Crystal & Space group & System & Method & Theoretical E_g (direct) [eV] \\
\hline
Ca6 S5 Se1 & No. 12 & -1% uniaxial strain parallel to [100] & GGA-PBEsol & 2.726 \\